[HSE] B3N2P (space group C222), neutral V_P defect, 72-site supercell: average nearest-neighbor outward relaxation at the defect site = -0.126 angstrom, maximum host-atom displacement = 0.182 angstrom
[r²SCAN] Hf4IrCo3 (space group R-3m), neutral Co vacancy (site 1 of 2), 32-atom cell: average nearest-neighbor outward relaxation at the defect site = -0.049 angstrom, maximum host-atom displacement = 0.061 angstrom
[r²SCAN] Ag2AlCuSe4 (space group I-4), neutral Se_Ag defect (site 1 of 2), 32-site supercell: average nearest-neighbor outward relaxation at the defect site = 0.048 angstrom, maximum host-atom displacement = 0.080 angstrom
[HSE] Pb2Cd2SSe3 (space group P1), neutral Cd vacancy (next to 2 S and 2 Se), 32-atom cell: average nearest-neighbor outward relaxation at the defect site = 0.392 angstrom, maximum host-atom displacement = 0.958 angstrom
[r²SCAN] Al5CuTa2 (space group P4/mmm), neutral Cu_Ta defect (next to 8 Al and 4 Cu), 32-site supercell: average nearest-neighbor outward relaxation at the defect site = -0.009 angstrom, maximum host-atom displacement = 0.087 angstrom
[r²SCAN] Ga2PtRh3 (space group P2/m), neutral Ga_Pt defect, 24-site supercell: average nearest-neighbor outward relaxation at the defect site = -0.015 angstrom, maximum host-atom displacement = 0.084 angstrom
[r²SCAN] AuGe5Y8 (space group I-4), neutral Au_Ge defect (site 1 of 2), 28-site supercell: average nearest-neighbor outward relaxation at the defect site = 0.038 angstrom, maximum host-atom displacement = 0.053 angstrom
[r²SCAN] seligmannite (AsCuPbS3), neutral V_As defect (site 2 of 2), 24-site supercell: average nearest-neighbor outward relaxation at the defect site = 0.187 angstrom, maximum host-atom displacement = 0.560 angstrom
[r²SCAN] CdPb3SeTe3 (space group Pmmm), neutral V_Pb defect (site 2 of 2), 32-site supercell: average nearest-neighbor outward relaxation at the defect site = 0.003 angstrom, maximum host-atom displacement = 0.157 angstrom
[r²SCAN] Ba2Si3Zn (space group Fmmm), neutral V_Si defect (site 1 of 2), 24-site supercell: average nearest-neighbor outward relaxation at the defect site = 0.055 angstrom, maximum host-atom displacement = 0.192 angstrom
[r²SCAN] BaHgSnSr (space group F-43m), neutral V_Hg defect, 32-site supercell: average nearest-neighbor outward relaxation at the defect site = 0.014 angstrom, maximum host-atom displacement = 0.033 angstrom
[r²SCAN] C2Ge4Si5Sn (space group P1), neutral V_Si defect (site 4 of 5), 24-site supercell: average nearest-neighbor outward relaxation at the defect site = -0.535 angstrom, maximum host-atom displacement = 1.739 angstrom
[r²SCAN] CSb2Sc4 (space group I4/mmm), neutral V_Sc defect (10-fold site), 35-site supercell (remark: doubtful: a label or description may not fit the structure that was computed): average nearest-neighbor outward relaxation at the defect site = 0.217 angstrom
[r²SCAN] Y4AuAg3 (space group P4/mmm), neutral Ag vacancy (site 1 of 2), 32-atom cell: average nearest-neighbor outward relaxation at the defect site = -0.039 angstrom, maximum host-atom displacement = 0.160 angstrom
[r²SCAN] Ba3CrO5 (space group I4/mcm), neutral V_O defect (next to 6 Ba), 36-site supercell: average nearest-neighbor outward relaxation at the defect site = 0.120 angstrom, maximum host-atom displacement = 0.167 angstrom
[r²SCAN] ordered BaGa0.5Al0.5 (space group R3m), neutral V_Ga defect, 28-site supercell: average nearest-neighbor outward relaxation at the defect site = 0.156 angstrom, maximum host-atom displacement = 0.156 angstrom
[r2SCAN+rVV10] NbSSe7W3 (space group Pm), neutral V_W defect (site 1 of 3), 24-site supercell (remark: doubtful: the cell, or its vacuum, may be too small for this result): average nearest-neighbor outward relaxation at the defect site = 0.092 angstrom, maximum host-atom displacement = 0.512 angstrom
[r²SCAN] Bi4Rh (space group C2/m), neutral V_Bi defect, 30-site supercell: average nearest-neighbor outward relaxation at the defect site = 0.258 angstrom, maximum host-atom displacement = 0.406 angstrom
[r²SCAN] La4Ni3Pb4 (space group R3), neutral Ni_Pb defect (7-fold site), 33-site supercell: average nearest-neighbor outward relaxation at the defect site = -0.318 angstrom, maximum host-atom displacement = 0.508 angstrom
[r²SCAN] Pt2RhRu3 (space group P3m1), neutral V_Pt defect (next to 9 Pt and 3 Ru), 54-site supercell: average nearest-neighbor outward relaxation at the defect site = -0.060 angstrom, maximum host-atom displacement = 0.078 angstrom
[r²SCAN] HfN4Nb2Zr (space group P3m1), neutral Nb_Zr defect, 32-site supercell: average nearest-neighbor outward relaxation at the defect site = -0.028 angstrom, maximum host-atom displacement = 0.034 angstrom
[r²SCAN] Fe3Ge2La (space group P6_3/mmc), neutral La_Fe defect (7-fold site), 36-site supercell: average nearest-neighbor outward relaxation at the defect site = 0.266 angstrom, maximum host-atom displacement = 0.481 angstrom
[r2SCAN+rVV10] ordered PtSe1.5Te0.5 (space group P2/m), neutral V_Te defect, 24-site supercell: average nearest-neighbor outward relaxation at the defect site = 0.029 angstrom, maximum host-atom displacement = 0.076 angstrom
[GGA-PBEsol] NbO4V (space group Cm), neutral Vac_V defect (5-fold site), 36-site supercell: average nearest-neighbor outward relaxation at the defect site = 0.177 angstrom, maximum host-atom displacement = 0.236 angstrom
[r²SCAN] C8HfTa3V4 (space group Pm), neutral Vac_C defect (site 7 of 8), 32-site supercell: average nearest-neighbor outward relaxation at the defect site = 0.073 angstrom, maximum host-atom displacement = 0.137 angstrom
[GGA-PBEsol] ZrCoNiZn (space group F-43m), neutral Ni-on-Co antisite, 32-atom cell: average nearest-neighbor outward relaxation at the defect site = 0.005 angstrom, maximum host-atom displacement = 0.009 angstrom
[r²SCAN] GaHfRh2 (space group I4/mmm), neutral V_Ga defect, 32-site supercell: average nearest-neighbor outward relaxation at the defect site = -0.018 angstrom, maximum host-atom displacement = 0.154 angstrom
[GGA-PBEsol] As5Ga2In4P (space group Pmm2), neutral V_In defect (site 1 of 4), 24-site supercell: average nearest-neighbor outward relaxation at the defect site = -0.403 angstrom, maximum host-atom displacement = 0.464 angstrom
[r²SCAN] Mg2CdHgTe4 (space group Amm2), neutral Mg vacancy, 32-atom cell: average nearest-neighbor outward relaxation at the defect site = -0.186 angstrom, maximum host-atom displacement = 0.265 angstrom
[r²SCAN] Al3CuRh4 (space group R-3m), neutral V_Cu defect, 32-site supercell: average nearest-neighbor outward relaxation at the defect site = -0.017 angstrom, maximum host-atom displacement = 0.023 angstrom
[HSE] C6Si5Sn (space group Pmm2), neutral V_Sn defect, 48-site supercell: average nearest-neighbor outward relaxation at the defect site = -0.163 angstrom, maximum host-atom displacement = 0.614 angstrom
[r²SCAN] CoMoPt14 (space group P4/mmm), neutral Mo_Pt defect (site 5 of 5), 32-site supercell: average nearest-neighbor outward relaxation at the defect site = -0.032 angstrom, maximum host-atom displacement = 0.093 angstrom